Calculated properties

## amorphous InGaZnO4 network, reaction Zn-O + H2 → Zn-H + H-O of one molecule with one Zn-O bond, for one 2.06 Å bond taken as typical, with O (coordinated to 2 Zn and 2 In, at 84°, 115° and 138° to the bond) displaced from the attacked Zn (5-fold coordinated by O)
PBE0-D3(BJ) on r²SCAN+rVV10 geometries results
remark: the same calculation in r2SCAN+rVV10 missed its lab check on reaction energies; a learned potential made the glass; other bonds change too; the search is unsure in glasses with a metal; reducing the cations instead may be far more favourable
energy change on reaction, starting from the free gas and the gas-free glass (negative when favoured): 1.04 eV

## Si3H8* → SiH3SiH2SiH2* + H* on Br-precovered, Si-terminated NbSi2(10-12) (6.5 Br/nm²), in-plane cell area 1.53 nm²
optB88-vdW//rev-vdW-DF2 results
remark: not checked against measurements; the surface itself rearranges; an adsorbed state may be short-lived
energy of reaction with all species adsorbed separately: 0.01 eV

## amorphous ZnSnO3 network, reaction Zn-O + H2 → Zn-H + H-O of one molecule with one Zn-O bond, for one 2.07 Å bond taken as typical, with O (coordinated to 3 Zn and 1 Sn, at 80°, 109° and 125° to the bond) displaced from the attacked Zn (4-fold coordinated by O)
rev-vdW-DF2 on r²SCAN+rVV10 geometries results
remark: the same calculation in r2SCAN+rVV10 missed its lab check on reaction energies; a learned potential made the glass; other bonds change too; the search is unsure in glasses with a metal; reducing the cations instead may be far more favourable; the energy may include a settling of the glass
energy change on reaction, starting from the free gas and the gas-free glass (negative when favoured): 1.64 eV

## the reaction CH3OH* → CH3O* + H* on Rh(111) precovered with 2.5 Me-amd per nm², 1.57 nm² cell, Me-amd: N,N'-dimethylacetamidinate
RPBE//rev-vdW-DF2 results
remark: not checked against measurements
energy of reaction with all species adsorbed separately: 0.42 eV

## amorphous phosphosilicate with a 1:8 phosphorus-to-silicon atom ratio (represented by Si32P4O74), reaction P=O + H2 → P(H)-OH of one molecule with one P=O bond, at an individual P=O group chosen for a low-lying transition state, bond distance 1.45 Å, target P bearing 4 O, the group's O linked to 1 P
r²SCAN+rVV10 results
remark: this method missed its lab check on reaction energies; the glass is a bond-switching model
energy change on reaction, starting from the free gas and the gas-free glass (negative when favoured): 0.54 eV

## amorphous SiOCN with 11% H (modelled as Si40O40N18C10H14), reaction Si-C + HCl → Si-Cl + H-C of one molecule with one Si-C bond, at one 1.88 Å bond picked as typical, with the attacked Si bonded to 2 O and 2 C, and the leaving C to 2 H and 2 Si at angles of 106°, 107° and 120° to the bond
rev-vdW-DF2 on r²SCAN+rVV10 geometries results
remark: the same calculation in r2SCAN+rVV10 missed its lab check on reaction energies; the glass is a bond-switching model
energy change on reaction, starting from the free gas and the gas-free glass (negative when favoured): 0.04 eV

## otherwise H-covered Ge(001) with a (2×1) reconstruction, reaction SnH3* + H* → SnH2* + H2(g) (elimination from an adsorbed fragment; the group's H leaves with the other site's H) at the two atoms of one dimer (Ge-SnH3 and Ge-H), A = 2.56 nm² per surface cell
HSE06-D3(BJ)//r²SCAN+rVV10 with a ωB97M-V cluster correction results
remark: not checked against measurements; the path's product lies well above the lowest
E_rxn to fully separated products: 1.73 eV
ΔE(ads. products), pre-desorption reaction energy: 1.60 eV
energy needed to release the adsorbed product into the gas phase: 0.13 eV

## the reaction SiI2N(CH3)2* → SiIN(CH3)2* + I* on Si-terminated ZrSi2(021) (axes c < a < b)
r²SCAN+rVV10//rev-vdW-DF2 results
remark: not checked against measurements
energy of reaction with all species adsorbed separately: -1.06 eV